{"formula": "FeSb2O6", "sg": "P42/mnm", "xc": "HSE06", "maximum site-projected spin moment [μ_B]": 3.709}